First-principles data

| Compound | Symmetry | System | Functional | Remark | Result |
|---|---|---|---|---|---|
| interstitial oxygen close to the interface of a-HfO2 on 1L MoS2 | - | 0.1 Å into the monolayer MoS2 from interface 2, bonded to 3 Hf at charge +2, bonded to 3 Hf at charge -2 | HSE06+D3(BJ) | one site in one model; a metastable level; the defect moves or rebonds away from this site; its depth differs with its charge; this method missed its lab check; includes rebonding | configuration-coordinate difference ΔQ between the -1 and -2 charge states 23.1 amu^½ Å |
| fluorinated wurtzite ZnO(10-10), with 11.9 F per nm² | - | surface Zn atom (bonded to 2 O and 2 F, and to O of the adsorbate; 2.6 Å below the adsorbate-free surface's top heavy atom) beside intact adsorbed acetic acid, coverage 0.75 per nm² | HSE06 ΔSCF on r²SCAN+rVV10 geometries | its lab check passed, but had no case like this; the surface is metastable, as it has a lower form; its calibration, in a metal, may not carry over | BE(Zn 2p3/2) relative to E_vac of the surface prior to adsorption (single-line experimental calibration) 1028.62 eV |
| Cp adsorbed on Mo/Si-terminated tetragonal MoSi2(110) | - | - | optB88-vdW//rev-vdW-DF2 | the same calculation in rev-vdW-DF2 missed its lab check | ΔE_f [CH4(g)/H2(g) reference] 4.91 eV |
| orthorhombic ZrSi2 | Cmcm | potassium diffusion via vacancies, substitutional on the Si site, bound to V_Si, lattice parameters c < a < b | r2SCAN meta-GGA | - | Bader charge on K at the saddle point 0.54 e; μ(K) at the transition state 0 Bohr magnetons; defect relaxation volume in the saddle-point configuration 14.9 Å3; d_min(K-Si) at the TS 2.82 Å; d_min(K-Zr) at the TS 2.86 Å |